{"formula": "PdBrCl", "sg": "P21/c", "xc": "r2SCAN+rVV10", "net magnetic moment μ [μ_B/atom]": 0.00}
{"formula": "β-ZrSi", "sg": "Cmcm, #63", "xc": "r²SCAN", "bulk modulus B_0 [GPa]": 150}